DFT results

Crystal, Symmetry, Method, Remark, Formation energy [eV/atom]
PdGeS, #29, LDA, doubtful: it includes the strain energy of another functional's geometry, -0.6